Compound  Space group  Method  Bulk modulus [GPa]
LaYNb2O8  C2  SevenNet-0 (machine-learned potential)  109